First-principles data

| Compound | Space group | System | Functional | Remark | Result |
|---|---|---|---|---|---|
| isolated neutral Sb–Te atom pair | - | lowest electronic state found, the interaction energy over the bare nuclei's repulsion | scalar-relativistic r²SCAN | not checked against measurements | interatomic screening function at 2.4 Å separation -0.000160 |
| gaseous carbonyl fluoride (COF2) | - | O atom (bonded to C), isolated molecule | HSE06 ΔSCF on r²SCAN+rVV10 geometries | - | O 1s BE (vs. E_vac, one-point calibration to experiment) 540.65 eV; O 1s binding energy shift relative to O bonded to 2 H in gas-phase H2O 0.75 eV |
| gas-phase dissociative ionization e⁻ + B(OEt) → B⁺ + OEt + 2 e⁻ | - | - | r²SCAN-D4//ωB97X-D3(BJ) | not checked against measurements; a structure keeps a stray imaginary mode | Eth (thermochemical, 0 K) 14.79 eV |
| tetragonal (P42/nmc) ZrO2 with In on 6.25% of the cation sites and Ta on 6.25% of the cation sites | - | stress-free, one quasi-random Zr28In2Ta2O64 cell | HSE06 hybrid DFT | not checked against measurements | average high-frequency dielectric constant ε∞ 4.72 |
| the gas-phase ligand exchange Ru(CH3)Cp(CO)2 + AlH3 → RuHCp(CO)2 + AlH2(CH3) | - | - | ωB97X-D3(BJ) | - | ΔSr(T = 298 K, P = 1 bar) 30.5 J/(mol K); ZPE correction to ΔH_rxn 1.3 kJ/mol |
| bare (110)-oriented molybdenum surface | - | O atom (bonded to N, and to 2 Mo of the surface) of intact adsorbed NO, coverage 0.89 per nm² | r²SCAN ΔSCF on r²SCAN+rVV10 geometries | not checked against measurements | O 1s chemical shift from oxygen bonded to 2 H in the free H2O molecule, vacuum-referenced by adding the adsorbate-free surface's work function -3.94 eV; initial-state O 1s binding energy shift (vs. O bound to 2 H in gaseous H2O, work function of the adsorbate-free surface added) 2.11 eV; final-state (FS) term of the O 1s CLS (ref. O bound to 2 H in H2O gas, adsorbate-free surface WF added) -6.05 eV |
| a vacancy of Al paired with O in place of N at the 180° domain wall on (10-10) in wurtzite AlN | - | the zigzag inversion boundary IDB*, charge -2, defect at (0.333, 0.667, 0) and (-0.333, 0.333, 0) of the non-polar parent's cell, one defect per 93 Å² of wall, wall moving held flat | LDA on r²SCAN+rVV10 geometries | not checked against measurements; uncorrected for its images' field, which can attract the wall | overall energy barrier for the domain wall to pass the defect, easier direction 3.637 eV; Ea for domain-wall motion past the defect (overall, hard direction) 3.846 eV |
| H-loss channel forming HfH2⁻ in DEA to gaseous HfH3 | - | - | ωB97M-V//ωB97X-D3(BJ) | not checked against measurements | Eth (thermochemical, 0 K) 2.61 eV |
| gas-phase reaction Si(OCH3)3(CH2CH2CH3) + Si(O)(OSiH3)3 → Si(OCH3)3(CHCH2CH3) + Si(OH)(OSiH3)3 | - | second reactant: a molecular model of a non-bridging oxygen, which is an Si-O radical; surface modeled: silica | ωB97X-D3(BJ) | - | internuclear separation of the reacting C–H bond in the first reactant 1.10 Å; Mayer bond order of the first reactant's reacting carbon–hydrogen bond 0.90; Hirshfeld atomic charge of the carbon at the reaction centre in the first reactant -0.19 e |
| zincblende InP | F-43m | P interstitial, charge +2, spin 1/2, about C3v symmetry, nucleus: In with 4 P at 2.53 to 2.75 Å, 5.04 Å from the atom with the most spin, mean of 3 alike | HSE06 hybrid DFT | this charge is never the stable one; the isotropic part lacks core polarization | isotropic hyperfine coupling constant a_iso for ¹¹⁵In 10.5 MHz; axial hyperfine parameter b for indium-115 (with A∥ = a + 2b) 2.47 MHz |
| amorphous InGaZnO4 film surface with an areal OH density of 6.9/nm² | - | reaction Ru(tmm)(CO)3 → Ru(tmm)(CO)2* + CO (Ru(tmm)(CO)3 = tricarbonyl(trimethylenemethane)ruthenium) at a full inhibitor layer of (dimethylamino)trimethylsilane (bound by SiMe3(NMe2) + H* → SiC3H9* + C2H7N; 3.4 per nm²), less one molecule per cell,, 1.16 nm² cell, gas at 10 Pa | transition-state theory on r²SCAN+rVV10 | not checked against measurements; from a constrained structure, not a true saddle; one patch of a glass that a learned potential made; the slab has a lower form; with estimated vibrations | Arrhenius activation energy of the surface reaction starting from the adsorbed state at 250 °C 2.40 eV; log10 of the prefactor of the reaction from the adsorbed state in s⁻¹ at 250 °C 13.1; log10 of the rate constant from the adsorbed state in s⁻¹ at 250 °C -10.0; log10 of the rate constant of the reverse reaction in s⁻¹ at 250 °C 10.4; log10 of the reaction probability per impingement at T = 250 °C -22.8 |
| amorphous In-Ga-Zn oxide (In:Ga:Zn = 4:1:1) | - | O atom (bonded to 2 In and 2 Zn; 3.71 Å from the defect) at interstitial H (charge -1; as H on metal; nearest metals Zn at 1.8 Å, In at 1.8 Å, In at 2.8 Å, Ga at 2.9 Å and In at 3.0 Å) | r2SCAN meta-GGA | not checked against measurements; a learned potential made the glass; usually not the lowest form at this charge; without the cell's charged background, about 0.2 eV higher per unit of positive charge; with the core hole its sign may differ | initial-state chemical shift of the O 1s binding energy from its mean in the defect-free film -0.27 eV; defect-induced initial-state shift in the O 1s binding energy of the same atom -0.19 eV |
| Cu (111), bare | - | reaction HfCp(NMe2)3 → C11H22HfN3* + H* (by C-H scission; HfCp(NMe2)3 = (cyclopentadienyl)tris(dimethylamido)hafnium), 0.88 nm² cell, gas at 10 Pa | transition-state theory on optB88-vdW//r²SCAN+rVV10 | r2SCAN+rVV10 missed its lab check on sticking probabilities; crowded by its periodic images | Arrhenius activation energy of the surface reaction starting from the adsorbed state at 250 °C 0.35 eV; log10 of the rate constant from the adsorbed state in s⁻¹ at 250 °C 11.6 |
| gas-phase reaction Ni(CO)3(py) → Ni(CO)3 + pyridine | - | py: pyridine | a collision-limit estimate on ωB97M-V//PBE0-D3(BJ) | not checked against measurements; unsure, as CCSD(T) disagrees | upper-limit estimate of log10(k∞ / s⁻¹) at T = 200 °C 10.5; upper-limit estimate of log10(k∞ / s⁻¹) at T = 300 °C 11.8; upper-limit estimate of log10(k∞ / s⁻¹) at T = 400 °C 12.7 |
| reaction CH2CHCH2(a) → CH2CCH2(a) + H(a) on IrSi(011), Si termination, b < a < c axis convention | - | - | harmonic transition-state theory on rev-vdW-DF2 | this method missed its lab check on barriers | log10 k_fwd (s⁻¹) at 200 °C 0.8; log10 k_fwd (s⁻¹) at 300 °C 3.0; log10 k_fwd (s⁻¹) at 400 °C 4.5; log10 of the reverse rate constant in s⁻¹ at 300 °C, per site at unit coverages 7.2 |
| a free-standing (010) film of 6 cation layers cut from monoclinic (P21/c) HfO2 | - | at +3% biaxial strain, bare | one-shot HSE06 on r²SCAN+rVV10 orbitals and geometries | not checked against measurements; the k-mesh can miss a band edge | ionisation energy (mean of both faces) 8.78 eV; χ (mean of both faces) 3.35 eV; theoretical band gap (counting any surface states) 5.4 eV |
| CH2OH adsorbed on Ir(111) precovered with 3.9 F per nm² | - | 1.03 nm² cell | rev-vdW-DF2 | - | minimum adsorbate–surface C–Ir distance 2.11 Å; minimum adsorbate–surface O–Ir distance 2.17 Å; r(C–H) within the adsorbate 1.10 Å; r(C–O) within the adsorbate 1.46 Å; r(O–H) within the adsorbate 1.01 Å |
| [La(H2O)9]³⁺ + C2H4NO2⁻ ⇌ [La(C2H4NO2)(H2O)8]²⁺ + H2O in water | - | ligand, in any protonation state: glycinate | PBE0-D3(BJ)/SMD//B3LYP-D4 with no outer waters | the same calculation in ωB97M-V/SMD missed its lab check; the method's mean absolute error on like measurements is 8.8 log units | log₁₀ K_bind (25 °C) 6.4 |
| gaseous TaCl5(PH3) | - | - | PBE0-D3(BJ) | - | closest Ta-Cl separation between the central atom and its ligands 2.269 Å; maximum centre–ligand Ta–Cl bond distance 2.335 Å; coordination bond length Ta-P, central atom to ligand 2.703 Å; intrinsic atomic orbital charge on the central Ta 1.22 e; central-atom Ta charge from Bader charge analysis 2.60 e |
| zinc-blende CdTe | F-43m | As on Te's site next to interstitial H, charge 0, C3v symmetry, local vibrational mode: the 3rd highest of 3, mostly of atoms other than the defect's H, 2-fold degenerate | HSE06 at r²SCAN's lattice | - | ω_harm (64-site cell, 1 k-point) 200 cm^-1 |
| gaseous tetrakis(dimethylamino)germane (Ge(NMe2)4) | - | N atom (bonded to 2 C and Ge; one of 4 alike), isolated molecule | RPBE ΔSCF on r²SCAN+rVV10 geometries | - | N 1s BE (vs. E_vac, one-point calibration to experiment) 403.57 eV; N 1s binding energy shift relative to N bonded to 3 H in gas-phase NH3 -1.95 eV |
| loss of one N atom from adsorbed NH2N to the Ru(10-15) surface, leaving NH2* and N* | - | - | optB88-vdW//rev-vdW-DF2 | the same calculation in rev-vdW-DF2 missed its lab check | reaction barrier measured from the adsorbed reactant 0.22 eV |
| second transition state for cleavage of the Si–O bond in the SiO2 cluster model SiF3-OSiH3 by OH⁻ in water | - | 3 further explicit waters, etchant at 1 mol/L, associative path; at this point: Si-O forms | B3LYP-D4/C-PCM | - | Si–O(leaving group) distance 1.669 Å; abs(ν_imag) 71 cm^-1; incipient Si–O bond length 2.781 Å; angle between the forming bond and the leaving-group bond 174 deg |
| monoclinic (P21/c) ZrO2 with Ti on 12.5% of the cation sites | - | stress-free, one quasi-random Zr28Ti4O64 cell | r2SCAN meta-GGA | - | one third of the trace of the static dielectric tensor at fixed strain 22.6; smallest principal component of the clamped static dielectric tensor 17.5; intermediate principal clamped static permittivity ε^S 24.0; largest principal static dielectric constant at fixed strain 26.3 |
| diamond cubic Si | Fd-3m | H on Si's site, with the pure elements as reservoirs | r²SCAN with HSE06 band edges | not checked against measurements | formation energy (EF = Eg/2) 3.36 eV; stable charge state q at midgap EF 0.00 e |
| isolated neutral P–Pb atom pair | - | lowest electronic state found, the interaction energy over the bare nuclei's repulsion | scalar-relativistic r²SCAN | not checked against measurements | interatomic screening function at 0.7 Å separation 0.0243; interatomic screening function at 0.8 Å separation 0.0169; interatomic screening function at 0.9 Å separation 0.0118 |
| isolated slab with 8 metal-atom layers built from bulk ferroelectric Pca21 ZrO2 in the (101) orientation | - | polar axis c, with 1 NH3 taken up on each face per 37 Å² cell | r²SCAN+rVV10 | not checked against measurements; it may have no barrier to the lower form; sensitive to the arrangement of H; only metastable | vacuum level on the side the polarization points toward minus that on the opposite side -1.27 eV; IE shift vs. bare film (from bulk Ev, avg. of both faces) -0.05 eV |
| cubic GaP | - | Ga interstitial, charge 0, spin 1/2, about Cs symmetry, nucleus: Ga with 3 P at 2.38 to 2.62 Å and 4 Ga at 2.67 to 2.76 Å, part of the defect, 2.67 Å from the atom with the most spin | HSE06 hybrid DFT | this charge is never the stable one; the state is in doubt; the isotropic part lacks core polarization | isotropic hf interaction constant a of ⁶⁹Ga 10.1 MHz; b(⁶⁹Ga) (axial hf term, A∥ = a + 2b) 16.7 MHz |
| Cu(Me-amd) adsorbed on Al-terminated θ-CuAl2(001) | - | Me-amd: N,N'-dimethylacetamidinate | detailed balance with unit sticking on RPBE//rev-vdW-DF2 | the same calculation in rev-vdW-DF2 missed its lab check on binding energies; some starts fell apart, so it may be short-lived | log10 of the desorption rate constant in s⁻¹ at 200 °C -15.6; log10 of the desorption rate constant in s⁻¹ at 300 °C -9.5; log10 of the desorption rate constant in s⁻¹ at 400 °C -5.3 |
| zincblende AsGa | - | diffusion of the Ti_Ga-Va_Ga complex, path: the lowest for long-range travel, charge -2 | r2SCAN meta-GGA | a rival form or path lies close; this method missed its lab check | minimum eigenvalue of ΔPij = Pij(saddle) − ⟨Pij(ground state)⟩, averaged over orientations, P being the elastic dipole tensor (positive for expansion) -2.5 eV; middle principal value of the elastic dipole difference between the transition state and the orientational average of the ground state, positive for expansion -0.4 eV; highest principal value of the activation elastic dipole tensor (saddle point minus orientation-averaged ground state, positive for expansion) 5.3 eV |
| polar Pca2₁ phase of ZrO2 with 6.25 cat.% Ce | - | (001) film at 0% biaxial strain, one quasi-random Zr30Ce2O64 cell | HSE06 on r²SCAN+rVV10 geometries | not checked against measurements | theoretical band gap (counting any defect levels) 4.0 eV |
| amorphous Al2O3 film surface with an areal OH density of 7.2/nm² | - | reaction O-H* + Mo(PhEt)2 → O-Mo(PhEt)(PhEt·H)* (Mo(PhEt)2 = bis(ethylbenzene)molybdenum) at a full inhibitor layer of (dimethylamino)trimethylsilane (bound by SiMe3(NMe2) + H* → SiC3H9* + C2H7N; 2.7 per nm²), less one molecule per cell,, 1.11 nm² cell, gas at 10 Pa | transition-state theory on rev-vdW-DF2//r²SCAN+rVV10 | not checked against measurements; one patch of a glass that a learned potential made; the slab has a lower form; with estimated vibrations | log10 of the rate constant of the reverse reaction in s⁻¹ at 250 °C 10.1 |